DFT results

formula & symmetry & system & method & remark & result & measured \\
\hline
LaCo2Ge & R-3m & (11-20) surface, 8.1 Å film & vdW-DF & - & work function 3.10 eV & - \\
calcium dichloride(111) slab & Fm$\bar{3}$m & film 7.6 angstroms in thickness & DFT (LDA) & - & ionization potential 7.55 eV & - \\
SiGe$_2$N$_4$ & P2$_1$/m & - & HSE06@PBE & - & calculated electronic band gap 4.41 eV & - \\
bulk Janus 3R-MoSSe & - & two-dimensional crystal, layer count 4 & PBE+D3(BJ) & - & cleavage energy 0.66 J m-2 & - \\
HfZr$_2$AlC$_4$ & Pmmm & neutral zirconium antisite on the hafnium site, supercell of 32 atoms & DFT-r2SCAN & - & density of states N(E) averaged over approximately E$_F$ ± 0.4 eV 0.364 states/eV per atom & - \\
Cd$_2$Zn$_3$S$_5$ & Cm & neutral cadmium interstitial, supercell of 30 atoms & DFT-PBEsol & - & maximum host-atom displacement Δr$_{max}$ 0.182 angstrom & - \\
cubic barium tin oxide & Pm$\bar{3}$m & - & DFT-PBEsol & - & Hill-averaged shear modulus G$_H$ 98.42 GPa; modulus of elasticity (Hill average) 242.9 GPa; stiffness matrix element C11 285.5 GPa; stiffness matrix element C12 85.69 GPa; stiffness matrix element C44 97.45 GPa; ν (Hill average) 0.234 & shear modulus = 99.9 GPa (cubic, ceramic), Young's modulus = 244 GPa (cubic, ceramic), Poisson's ratio = 0.22 (cubic, ceramic, 298 K, about 95% dense, derived from measured E and G) \\
Ge6Si & C2/m & As substituting for Ge (site 3 of 6), 1 in 36 & PET-MAD-S 1.6 (machine-learned potential) & - & substitution energy 0.46 eV & - \\
InGaSe$_2$ & Pm & - & PBE+D3 & - & calculated electronic band gap 0.48 eV & - \\
SnGe2SeTe2 & P3m1 & - & HSEsol & - & calculated largest gap near E$_F$ 0.491 eV; calculated gap between the highest occupied and lowest unoccupied levels 0.491 eV & - \\
ScIrAs & P31m & neutral arsenic vacancy (next to 6 Ir and 3 Sc), supercell of 27 atoms & DFT-PBEsol & - & average outward displacement of the defect's nearest neighbors -0.157 angstrom; maximum host-atom displacement Δr$_{max}$ 0.490 angstrom & - \\
AgAsO3 & R-3c & - & MACE-MPA-0 (machine-learned potential) & - & formation enthalpy -0.77 eV per atom & - \\
tungsten diphosphide(010) slab & Cmc2$_1$ & film 5.6 angstroms in thickness & PET-OMat-S (machine-learned potential) & - & E$_{surf}$ 1.17 J m-2 & - \\
Ga3Al3As4P2 & P1 & - & GFN1-xTB (tight binding) & - & bulk modulus B$_0$ 64 GPa & - \\
corundum-type In2O3 & R-3c & (0001) surface, 12.1 Å film & DFT-PBE & doubtful: it includes the strain energy of another functional's geometry & E$_{surf}$ 1.08 J m-2 & - \\
CaCd$_2$P$_2$ & P$\bar{3}$m1 & phosphorus-site arsenic, 1 of 12 replaced & PBE+D3(BJ) & doubtful: it includes the strain energy of another functional's geometry & substitution energy 0.04 eV & - \\